Simulation summary

otherwise clean GaP(110), reaction Cl* + H* → HCl(g) (recombinative desorption) at two bonded surface atoms (Ga-Cl and P-H), 1.25 nm² cell
functional: r2SCAN+rVV10
remark: its k-points omit Γ, so the gap may be too wide
vacuum-referenced highest occupied level of the unreacted slab: -6.01 eV
slab LUMO energy relative to vacuum before the reaction step: -4.10 eV
ε_HOMO of the product slab relative to the vacuum level after removal of any volatile product: -5.79 eV